Computed values

1. PdBi (space group P63/mmc), (11-22) surface, slab: large: DFT-r2SCAN ΔE_COOH* (r2SCAN) -0.54 eV, ΔE_HCOO* (r2SCAN) -0.81 eV, COOH adsorption energy minus HCOO adsorption energy with the r2SCAN meta-GGA functional 0.27 eV
2. NiSeS(001) surface (space group Imma, orthorhombic), slab: large: DFT-r2SCAN ΔE_COOH* (r2SCAN) -0.58 eV, ΔE_HCOO* (r2SCAN) -0.65 eV, COOH adsorption energy minus HCOO adsorption energy with the r2SCAN meta-GGA functional 0.08 eV
3. Mn2Fe5AuN7 (space group R3m), (0001) surface, slab: large: DFT-r2SCAN ΔE_COOH* (r2SCAN) -0.16 eV, ΔE_HCOO* (r2SCAN) -0.69 eV, COOH adsorption energy minus HCOO adsorption energy with the r2SCAN meta-GGA functional 0.54 eV
4. CoSe (cobalt selenide) (space group R3m, rhombohedral), (10$\bar{1}$0) slab, slab: large: DFT-r2SCAN ΔE_COOH* (r2SCAN) -0.88 eV, ΔE_HCOO* (r2SCAN) -1.99 eV, COOH adsorption energy minus HCOO adsorption energy with the r2SCAN meta-GGA functional 1.110 eV
5. TlSe$_{2}$ (thallium selenide) (space group I4/mcm, tetragonal), (112) slab, slab: large: DFT-r2SCAN ΔE_COOH* (r2SCAN) -0.36 eV, COOH adsorption energy minus HCOO adsorption energy with the r2SCAN meta-GGA functional 0.08 eV
6. Ni3In3Ga4 (space group Im-3m), (111) surface, slab: large: DFT-r2SCAN ΔE_COOH* (r2SCAN) -1.28 eV, ΔE_HCOO* (r2SCAN) -2.14 eV, COOH adsorption energy minus HCOO adsorption energy with the r2SCAN meta-GGA functional 0.87 eV
7. Co-Au-Ga compound Co$_{5}$Au$_{2}$Ga$_{2}$ (space group I4/mmm, tetragonal), (001) slab, slab: large: DFT-r2SCAN ΔE_COOH* (r2SCAN) -0.32 eV, ΔE_HCOO* (r2SCAN) -0.42 eV, COOH adsorption energy minus HCOO adsorption energy with the r2SCAN meta-GGA functional 0.09 eV
8. Sr$_{2}$Ag$_{7}$Se$_{6}$ (strontium silver selenide) (space group P$\bar{3}$1m, trigonal), (11$\bar{2}$1) slab, slab: large: DFT-r2SCAN ΔE_COOH* (r2SCAN) -1.23 eV, ΔE_HCOO* (r2SCAN) -2.03 eV, COOH adsorption energy minus HCOO adsorption energy with the r2SCAN meta-GGA functional 0.8 eV